Formula & Space group & Functional & Remark & Magnetic moment per atom [μB per atom] \\
\hline
Ba4Sm2Cu5SbO14 & P4/mbm & r2SCAN & 4f moments left out & 0.0 \\
Bi₃Ga₅O₁₂ & No. 3 & r2SCAN & - & 0.0 \\
Na₃VSe₄ & No. 121 & r2SCAN+rVV10 & - & 0.0 \\
Co₆O₇(OH)₅ & No. 11 & r2SCAN & the magnetic order is undecided & 0.0 \\
SrBi₇V₈O₃₂ & No. 1 & r2SCAN & - & 0.0 \\
Li₂CdSnS₄ & No. 5 & r2SCAN+rVV10 & - & 0.0 \\
Ra(NO₃)₂ & No. 205 & r2SCAN+rVV10 & - & 0.0 \\
Co2Ni & Pnma & r2SCAN & - & 1.5 \\